| compound | symmetry | system | method | remark | isotropic ²⁹Si hyperfine coupling a [MHz] | axial ²⁹Si hyperfine coupling b (A∥ = a + 2b) [MHz] |
|---|---|---|---|---|---|---|
| diamond cubic silicon | Fd3̄m | substitutional Sn dopant paired with the N interstitial, charge 0, spin 1/2, about Cs symmetry, nucleus: Si with 4 Si at 2.33 to 2.36 Å, 3.75 Å from the atom with the most spin, mean of 2 alike | HSE06 | sensitive to the k-mesh; the isotropic part lacks core polarization | -23.6 | -3.17 |